Compound	Space group	Functional	Formation energy [eV/atom]
Fe2MnNi2Pt	P2/m	PBEsol	-0.1